Calculated properties

Crystal; System; Functional; Remark; Result
gas-phase reaction Ru(chd)(CO)2 + Si(OOH)(OSiH3)3 → RuH(OOSi(OSiH3)3)(chd)(CO)2; "second reactant: a molecular model of a hydroperoxide; surface modeled: silica; chd: 1,3-cyclohexadiene"; PBE0-D3(BJ)//ωB97X-D3(BJ); not checked against measurements; enthalpy barrier at 298 K with respect to the free reactants on the singlet potential energy surface 49.3 kJ/mol
the gas-phase reaction MoO2HCl → MoO2 + HCl; -; PBE0-D3(BJ); "not checked against measurements; the saddle lies below the separated products; the products need a change of spin"; "Δ‡H at 298 K (one step) 254.6 kJ/mol; one-step activation entropy at 298 K and 1 bar 18 J/(mol K)"
gas-phase reaction Ga(OEt)3 + NH3 → Ga(NH2)(OEt)2 + EtOH; -; ωB97M-V//PBE0-D3(BJ); "not checked against measurements; the saddle lies below the separated products; the reactants first form a complex; the barrier from the reactants' complex may be much higher"; "one-step barrier height in enthalpy at 298 K with respect to the free reactants -23.8 kJ/mol; Δ‡G (one step, 298 K, 1 bar, from separated reactants) 21 kJ/mol; Δ‡G (one step, 500 K, 1 bar, from separated reactants) 52 kJ/mol; Δ‡G (one step, 700 K, 1 bar, from separated reactants) 82 kJ/mol"
gas-phase reaction Si(CH3)3(NHSi(CH3)3) + Si(NH2)4 → Si(CH3)3(NHSi(NH2)3) + Si(CH3)3(NH2); "second reactant: a molecular model of an amino group; surface modeled: silicon nitride"; PBE0-D3(BJ)//ωB97X-D3(BJ); not checked against measurements; enthalpy barrier at 298 K with respect to the free reactants on the singlet potential energy surface 147.9 kJ/mol
gas-phase reaction BMe2(iBu) → BHMe2 + Me2C=CH2; -; ωB97M(2)//ωB97M-V; the same calculation in ωB97M-V missed its lab check; Δ‡H at 298 K (one step) 119.9 kJ/mol
gas-phase reaction Ir(Me-amd)(cod) + NH3 → Ir(NH2)(cod) + HMe-amd; Me-amd: N,N'-dimethylacetamidinato, cod: 1,5-cyclooctadiene; ωB97M-V//PBE0-D3(BJ); "not checked against measurements; the saddle lies below the separated products; the reactants first form a complex; the barrier from the reactants' complex may be much higher"; "one-step barrier height in enthalpy at 298 K with respect to the free reactants -8.4 kJ/mol; Δ‡G (one step, 298 K, 1 bar, from separated reactants) 45 kJ/mol; Δ‡G (one step, 500 K, 1 bar, from separated reactants) 80 kJ/mol; Δ‡G (one step, 700 K, 1 bar, from separated reactants) 114 kJ/mol"
gas-phase reaction GaH2(iPr) → GaH3 + propene; -; ωB97M-V//PBE0-D3(BJ); this method missed its lab check; "Δ‡H at 298 K (one step) 133.8 kJ/mol; one-step Gibbs energy of the transition state relative to the reactants at 298 K and 1 bar 138 kJ/mol; one-step Gibbs energy of the transition state relative to the reactants at 500 K and 1 bar 140 kJ/mol; one-step Gibbs energy of the transition state relative to the reactants at 700 K and 1 bar 142 kJ/mol"
the gas-phase addition MoO2F2 + BCl3 → MoO(BCl2O)ClF2; -; PBE0-D3(BJ)//ωB97X-D3(BJ); "not checked against measurements; a lower saddle may exist"; enthalpy barrier at 298 K with respect to the free reactants on the singlet potential energy surface 12.8 kJ/mol
gas-phase reaction IrBr3 + NH3 → IrBr2(NH2) + HBr; -; ωB97M-V//PBE0-D3(BJ); "not checked against measurements; a ground state's spin is unsure; the products need a change of spin; the barrier from the reactants' complex may be much higher"; "one-step barrier height in enthalpy at 298 K with respect to the free reactants 21.2 kJ/mol; Δ‡G (one step, 298 K, 1 bar, from separated reactants) 64 kJ/mol; Δ‡G (one step, 500 K, 1 bar, from separated reactants) 94 kJ/mol; Δ‡G (one step, 700 K, 1 bar, from separated reactants) 122 kJ/mol"
gas-phase reaction PH2(OMe) → PH + MeOH; -; PBE0-D3(BJ); "not checked against measurements; the products need a change of spin"; "Δ‡H at 298 K (one step) 260.2 kJ/mol; one-step activation entropy at 298 K and 1 bar 7 J/(mol K)"
gas-phase reaction HfCp2Cl2 + HF → HfCp2FCl + HCl; -; PBE0-D3(BJ); "not checked against measurements; the barrier from the reactants' complex may be much higher"; "one-step barrier height in enthalpy at 298 K with respect to the free reactants 19.0 kJ/mol; activation entropy at 298 K and 1 bar for a single step, relative to separated reactants -154 J/(mol K)"
gas-phase reaction Rh(MeCp)(C2H4)2 + NH3 → Rh(NH2)(C2H4)2 + MeCpH; -; CCSD(T)//PBE0-D3(BJ); "not checked against measurements; the saddle lies below the separated products; the barrier from the reactants' complex may be much higher"; one-step barrier height in enthalpy at 298 K with respect to the free reactants 167.1 kJ/mol
gas-phase reaction Sc(acac)3 → Sc(acac)2(CH3) + CH3C(O)CHCO; acac: acetylacetonate; rev-vdW-DF2//ωB97M-V; "the same calculation in ωB97M-V missed its lab check on main-group barriers; the saddle lies below the separated products; a bond opens before this saddle, over an unknown barrier"; one-step enthalpy of activation, 298 K 287.3 kJ/mol
gas-phase reaction Si(CH3)3(OCH3) + Si(OH)(CH3)(OSiH3)2 → Si(CH3)(OSiH3)2(OSi(CH3)3) + CH3OH; "second reactant: a molecular model of a silanol beside a methyl; surface modeled: a low-k organosilicate"; r2SCAN-D4//ωB97X-D3(BJ); not checked against measurements; enthalpy barrier at 298 K with respect to the free reactants on the singlet potential energy surface 88.3 kJ/mol
gas-phase reaction TaH(OMe)4 → Ta(OMe)3 + MeOH; -; CCSD(T)//PBE0-D3(BJ); "not checked against measurements; the saddle lies below the separated products"; Δ‡H at 298 K (one step) 226.8 kJ/mol
homogeneous gas-phase protolytic reaction between SiHCl3 and N2H4 producing SiCl3NHNH2 and H2; -; ωB97M-V//ωB97X-D3(BJ); this method missed its lab check on activation energies; enthalpy barrier at 298 K with respect to the free reactants on the singlet potential energy surface 134.2 kJ/mol
gas-phase reaction SiCl3(OiPr) → SiHCl3 + Me2CO; -; CCSD(T)//PBE0-D3(BJ); not checked against measurements; Δ‡H at 298 K (one step) 299.0 kJ/mol
gas-phase reaction GeCl3(NiPr2) → GeCl3(NHiPr) + propene; -; ωB97M-V//PBE0-D3(BJ); not checked against measurements; "Δ‡H at 298 K (one step) 280.2 kJ/mol; one-step Gibbs energy of the transition state relative to the reactants at 298 K and 1 bar 277 kJ/mol; one-step Gibbs energy of the transition state relative to the reactants at 500 K and 1 bar 276 kJ/mol; one-step Gibbs energy of the transition state relative to the reactants at 700 K and 1 bar 275 kJ/mol"
gas-phase reaction S(OtBu)2 → S(OH)(OtBu) + Me2C=CH2; -; ωB97M-V//PBE0-D3(BJ); not checked against measurements; "Δ‡H at 298 K (one step) 217.3 kJ/mol; one-step Gibbs energy of the transition state relative to the reactants at 298 K and 1 bar 212 kJ/mol; one-step Gibbs energy of the transition state relative to the reactants at 500 K and 1 bar 208 kJ/mol; one-step Gibbs energy of the transition state relative to the reactants at 700 K and 1 bar 205 kJ/mol"
gas-phase reaction MoCl5 + SiH(NH2)3 → MoHCl4 + SiCl(NH2)3; "second reactant: a molecular model of a hydride on nitride; surface modeled: silicon nitride"; r2SCAN-D4//ωB97X-D3(BJ); not checked against measurements; activation enthalpy at 298 K relative to the separated reactants on the doublet surface -10.0 kJ/mol
gas-phase reaction TeHF → Te + HF; -; r2SCAN-D4//PBE0-D3(BJ); "not checked against measurements; the products need a change of spin"; Δ‡H at 298 K (one step) 167.3 kJ/mol
gas-phase reaction Al(CH3)3 + SiF(OSiH3)3 → Al(CH3)2F + Si(CH3)(OSiH3)3; "second reactant: a molecular model of a fluoride; surface modeled: silica"; ωB97M-V//ωB97X-D3(BJ); not checked against measurements; enthalpy barrier at 298 K with respect to the free reactants on the singlet potential energy surface 37.2 kJ/mol
gas-phase reaction BH2(iBu) → BH3 + Me2C=CH2; -; CCSD(T)//ωB97M-V; "the same calculation in ωB97M-V missed its lab check; the saddle lies below the separated products"; Δ‡H at 298 K (one step) 66.1 kJ/mol
gas-phase reaction ZnH(NH2) → Zn + NH3; -; CCSD(T)//PBE0-D3(BJ); not checked against measurements; Δ‡H at 298 K (one step) 262.7 kJ/mol
vapor-phase abstraction reaction of SiH2Cl2 with oxygen atoms producing SiHCl2 and OH; -; PBE0-D3(BJ)//ωB97X-D3(BJ); the same calculation in ωB97M-V missed its lab check on activation energies; activation enthalpy ΔH‡ at 298 K for the triplet pathway from isolated reactants -13.9 kJ/mol
gas-phase reaction BiPh3 + H2O → BiPh2(OH) + C6H6; -; r2SCAN-D4//PBE0-D3(BJ); "not checked against measurements; the barrier from the reactants' complex may be much higher"; one-step barrier height in enthalpy at 298 K with respect to the free reactants 110.2 kJ/mol
the gas-phase reaction Zn(C2H5)(acac) → ZnH(acac) + C2H4; acac: acetylacetonate; r2SCAN-D4//PBE0-D3(BJ); the same calculation in ωB97M-V missed its lab check on main-group barriers; one-step enthalpy of activation, 298 K 182.1 kJ/mol
gas-phase reaction Sc(N(CH3)2)3 → Sc(CH3NCH2)(N(CH3)2) + HN(CH3)2; -; PBE0-D3(BJ); "the same calculation in ωB97M-V missed its lab check on main-group barriers; the saddle lies below the separated products"; "one-step enthalpy of activation, 298 K 143.9 kJ/mol; ΔS‡(298 K, 1 bar), single step 3 J/(mol K)"
the gas-phase oxygen transfer MoCl4 + N2O → MoOCl4 + N2; -; PBE0-D3(BJ)//ωB97X-D3(BJ); the same calculation in ωB97M-V missed its lab check on activation energies; activation enthalpy ΔH‡ at 298 K for the triplet pathway from isolated reactants 138.5 kJ/mol
gas-phase reaction GeMe3(iBu) → GeHMe3 + Me2C=CH2; -; r2SCAN-D4//PBE0-D3(BJ); not checked against measurements; Δ‡H at 298 K (one step) 332.9 kJ/mol
formation of SiH2Cl and CH3Cl from SiH2Cl2 and CH3 via gas-phase abstraction; -; CCSD(T)//ωB97X-D3(BJ); the same calculation in ωB97M-V missed its lab check on activation energies; activation enthalpy at 298 K relative to the separated reactants on the doublet surface 145.4 kJ/mol
vapor-phase conversion of TaF5 to Ta(N(CH3)2)F4 by ligand exchange with SiH3N(CH3)2 (byproduct SiH3F); -; r2SCAN-D4//ωB97X-D3(BJ); not checked against measurements; enthalpy barrier at 298 K with respect to the free reactants on the singlet potential energy surface -24.4 kJ/mol